Task: estimate the r²SCAN result for the (001) surface of TaB (space group Cmcm).
Answer: γ_surf 3.6 J m⁻²

Task: estimate the r²SCAN result for CuY2Se (space group Cmcm).
Answer: net spin moment 0.0 μ_B/atom